Simulation summary

r²SCAN gives the Y-Ru-Sn compound YRuSn2 [Cmcm, orthorhombic] (spin-paired calculation) a ρ of 8.20 g/cm^3, a cohesive energy (E_coh) of 4.79 eV atom⁻¹ and a density of states at the Fermi level of 0.378 per eV per atom.
r²SCAN gives the manganese boride Mn3B [Cmcm, orthorhombic] a ρ of 6.77 g/cm^3, an energy above the lowest-energy combination of other phases of 18 meV/atom, a cohesive energy (E_coh) of 4.19 eV atom⁻¹ and a density of states at the Fermi level of 0.23 per eV per atom.
r2SCAN+U predicts that Ga2GeO5 [Pmmn, orthorhombic] has a ρ of 5.71 g/cm^3. In experiments on Ga2GeO5 (Pnnm), the density is 4.98 g/cm³.
r²SCAN gives KNa2LiGe2Si2 [Pnma] a ρ of 2.45 g/cm^3, an energy above the lowest-energy combination of other phases of 10 meV/atom and a cohesive energy (E_coh) of 2.91 eV atom⁻¹.
r²SCAN gives the strontium niobium oxide Sr2Nb2O5 [Ibam, orthorhombic] a ρ of 5.72 g/cm^3, an energy above the lowest-energy combination of other phases of 44 meV/atom, a cohesive energy (E_coh) of 6.28 eV atom⁻¹ and a density of states at the Fermi level of 0.24 per eV per atom.
r²SCAN gives the iron chromium oxide FeCr3O8 [Cmmm, orthorhombic] a ρ of 5.07 g/cm^3, an energy above the lowest-energy combination of other phases of 31 meV/atom, a cohesive energy (E_coh) of 5.11 eV atom⁻¹ and a density of states at the Fermi level of 0.16 per eV per atom.
r2SCAN+rVV10 gives Zn3AlAs3 [P4/nmm] a ρ of 5.16 g/cm^3, an energy above the lowest-energy combination of other phases of 158 meV/atom, a cohesive energy (E_coh) of 2.73 eV atom⁻¹ and a density of states at the Fermi level of 0.02 per eV per atom.
r²SCAN predicts that GeIrO3 [Pm, monoclinic] has a ρ of 10.08 g/cm^3, an energy above the lowest-energy combination of other phases of 89 meV/atom, a cohesive energy (E_coh) of 5.19 eV atom⁻¹ and a density of states at the Fermi level of 0.24 per eV per atom.
r2SCAN+U gives SrMgVF6 [C2/c] a ρ of 4.04 g/cm^3.
LDA predicts that the Co-Pd-Ga compound CoPd7Ga4 [Pm, monoclinic] has a ρ of 11.07 g/cm^3, an energy above the lowest-energy combination of other phases of 55 meV/atom and a density of states at the Fermi level of 0.41 per eV per atom.
r2SCAN+rVV10 gives the potassium iron sulfide KFe2S3 [Cmcm, orthorhombic] a ρ of 3.10 g/cm^3, an energy above the lowest-energy combination of other phases of -32 meV/atom and a cohesive energy (E_coh) of 4.23 eV atom⁻¹. Experimentally, KFe2S3 (Cmcm) has a density of 3.1 g/cm³ (rasvumite, measured specific gravity).
r2SCAN+U predicts that the nickel cobalt scandium fluoride NiCoScF7 [P21212, orthorhombic] has a ρ of 4.03 g/cm^3 and an energy above the lowest-energy combination of other phases of 19 meV/atom.
r²SCAN predicts that LiAlSe2O8 [C2, monoclinic] has a ρ of 2.78 g/cm^3, an energy above the lowest-energy combination of other phases of 53 meV/atom and a cohesive energy (E_coh) of 4.16 eV atom⁻¹.
r2SCAN+rVV10 predicts that the mercury beryllium telluride HgBeTe2 [Pna21, orthorhombic] has a ρ of 6.97 g/cm^3, an energy above the lowest-energy combination of other phases of 14 meV/atom and a cohesive energy (E_coh) of 2.71 eV atom⁻¹.
r2SCAN+rVV10 predicts that SnSiF [P2] has a ρ of 4.26 g/cm^3, an energy above the lowest-energy combination of other phases of 150 meV/atom, a cohesive energy (E_coh) of 4.32 eV atom⁻¹ and a density of states at the Fermi level of 0.19 per eV per atom.
r2SCAN+U predicts that the lanthanum molybdenum oxide LaMoO3 [Pnma, orthorhombic] has a ρ of 6.98 g/cm^3 and an energy above the lowest-energy combination of other phases of -73 meV/atom.
r²SCAN predicts that the niobium silicide Nb4Si3 [C2/c, monoclinic] has a ρ of 6.75 g/cm^3, an energy above the lowest-energy combination of other phases of 187 meV/atom, a cohesive energy (E_coh) of 6.19 eV atom⁻¹ and a density of states at the Fermi level of 0.47 per eV per atom.
r²SCAN gives D03 Fe3Ge a ρ of 8.38 g/cm^3, an energy above the lowest-energy combination of other phases of 65 meV/atom, a cohesive energy (E_coh) of 4.48 eV atom⁻¹ and a density of states at the Fermi level of 0.71 per eV per atom.
r2SCAN+rVV10 predicts that tetragonal cuprous sulfide has a ρ of 6.14 g/cm^3 and a cohesive energy (E_coh) of 3.98 eV atom⁻¹. In the lab, it shows a density of 5.93 g/cm³ (tetragonal, quenched high-pressure form, specific gravity). In the lab, Cu2S (phase not stated) shows a cohesive energy of 3.55 eV per atom (heats of formation).
r²SCAN gives the zirconium tantalum osmium silicide Zr3Ta3OsSi2 [P-62m, hexagonal] a ρ of 10.72 g/cm^3, a cohesive energy (E_coh) of 7.05 eV atom⁻¹ and a density of states at the Fermi level of 0.55 per eV per atom.
r²SCAN gives the Hf-Mo-Ru compound HfMoRu [P21/m, monoclinic] a ρ of 12.64 g/cm^3, an energy above the lowest-energy combination of other phases of 46 meV/atom, a cohesive energy (E_coh) of 6.63 eV atom⁻¹ and a density of states at the Fermi level of 0.30 per eV per atom.
r2SCAN+U gives the nickel hafnium oxide Ni3HfO5 [P21/m, monoclinic] a ρ of 7.66 g/cm^3 and an energy above the lowest-energy combination of other phases of 56 meV/atom.
r2SCAN+rVV10 gives the gallium tin oxide Ga2SnO3 [P21, monoclinic] a ρ of 6.35 g/cm^3, an energy above the lowest-energy combination of other phases of 47 meV/atom, a cohesive energy (E_coh) of 4.76 eV atom⁻¹ and a density of states at the Fermi level of 0.09 per eV per atom.
r²SCAN gives CaAgCuCl4 [Pnma] a ρ of 3.49 g/cm^3, an energy above the lowest-energy combination of other phases of 31 meV/atom and a cohesive energy (E_coh) of 3.51 eV atom⁻¹.